r2SCAN predicts that MgNb2Si [P-1] has a mean atomic volume of 17.8 A^3/atom.
r2SCAN+U gives monoclinic Co4VO6(PO4) [C2] a B0 of 130 GPa.